Calculated properties

We ran r²SCAN on AgIn2S3Cl [R-3m] and found that its hole effective mass mh* in the (001) plane is 0.97 m_e and its hole eff. mass (c direction) is 10 m_e.
When ordered CdSe0.5S0.5 [P-4m2] is calculated with r2SCAN+rVV10, the hole effective mass mh* in the (001) plane is 0.75 m_e and the hole eff. mass (c direction) is 0.81 m_e.
We ran r2SCAN+U+rVV10 on CdCl2-type NiI2 and found that its hole effective mass mh* in the (001) plane is 1.0 m_e and its hole eff. mass (c direction) is 35 m_e.
When C12H12NaO12Yb [C222_1] is calculated with r2SCAN+rVV10, the hole eff. mass (c direction) is 1.0 m_e.
When SmHoO2Se [P21/m] is calculated with r²SCAN, the hole effective mass along the b axis is 0.34 m_e, the hole effective mass along a direction 5° from [101] is 2.4 m_e and the hole effective mass along a direction 4° from [10−1] is 15 m_e.
When Sr2HfSe4 [Pbam] is calculated with r2SCAN+rVV10, the hole effective mass along the b axis is 0.45 m_e, the hole eff. mass (c direction) is 0.62 m_e and the hole mass along the a-axis is 1.3 m_e.
We ran r2SCAN+rVV10 on Na3TmI6 [C2] and found that its hole effective mass at 4 degrees from the direction perpendicular to the ab plane is 0.94 m_e, its mh at 4° to [100] is 2.5 m_e and its hole effective mass along the b axis is 3.4 m_e.
We ran r2SCAN+rVV10 on CsRbSnTeS2 [C2/m] and found that its hole effective mass along the b axis is 0.89 m_e, its hole effective mass mh* at 8° from [001] is 1.8 m_e and its hole effective mass at 8 degrees from the direction perpendicular to the bc plane is 3.0 m_e.